Calculated properties

[r2SCAN] Mg4ZnGa2 in No. 166: ρλ product along the least favorable axis = 12.9 ×10⁻¹⁶ Ω m²